Simulation summary

Task: estimate the hybrid DFT (HSE06) result for a Si atom (bonded to 1 O at 1.65 Å and 3 C at 1.87 to 1.88 Å; 0.7 Å into the 4H-SiC from the interface at the Si face (0001) of 4H-SiC) in a stack of nitrided SiO2 on the polar faces of 4H-SiC (remark: one small model of the interface).
Answer: intrinsic-atomic-orbital (IAO) charge of Si (ground state) 1.27 e

Task: estimate the hybrid DFT (HSE06) result for a Si atom (bonded to 3 O at 1.63 to 1.64 Å and 1 Si at 2.42 Å; 1.4 Å from the defect's centre; 3.9 Å into the amorphous SiO2 from the interface) at an O vacancy (charge 0; 3.1 Å into the amorphous SiO2 from the interface) in a stack of SiO₂-on-silicon system with (001) substrate orientation (remark: one small model of the interface).
Answer: intrinsic-atomic-orbital (IAO) charge of Si (ground state) 1.39 e

Q: What does hybrid DFT (HSE06) give for a Si atom (bonded to 4 O at 1.58 to 1.81 Å; 2.2 Å from the defect's centre; 4.0 Å into the amorphous SiO2 from the interface) at an O vacancy (charge +2; 3.5 Å into the amorphous SiO2 from the interface) in a stack of monoclinic HfO2(001) on amorphous SiO2 (remark: one small model of the interface; includes a wider rearrangement of the stack; atoms move off their sites)?
A: The intrinsic-atomic-orbital (IAO) charge of Si (ground state) is 1.83 e.

Q: What does hybrid DFT (HSE06) give for a Si atom (bonded to 4 Si at 2.35 to 2.36 Å; 7.2 Å into the Si from the Si/SiO2 interface at the channel's lower face) in a stack of HfO2/SiO2 on Si(001) (model 2) (remark: one small model of the interface)?
A: The intrinsic-atomic-orbital (IAO) charge of Si (ground state) is 0.00 e.

Task: estimate the hybrid DFT (HSE06) result for a Si atom (bonded to 1 H at 1.60 Å and 3 Si at 2.32 to 2.34 Å; bonded to the added H; 6.3 Å into the Si0.75Ge0.25 from the interface) at interstitial H (charge +1; 7.8 Å into the Si0.75Ge0.25 from the interface) in a stack of SiO₂/strained-Si₀.₇₅Ge₀.₂₅(110) (in-plane lattice constant of Si) (remark: one small model of the interface).
Answer: intrinsic-atomic-orbital (IAO) charge of Si (ground state) 0.22 e

Q: What does hybrid DFT (HSE06) give for a Si atom (bonded to 4 Si at 2.35 to 2.37 Å; 7.2 Å into the Si from the Si/SiO2 interface at the channel's lower face) in a stack of Al2O3/SiO2 on Si(001) (remark: one small model of the interface)?
A: The intrinsic-atomic-orbital (IAO) charge of Si (ground state) is 0.00 e.